Computed values

## cubic Hg₃C₂H₂ [#199]
HSE06 results
calculated least direct gap: 3.90 eV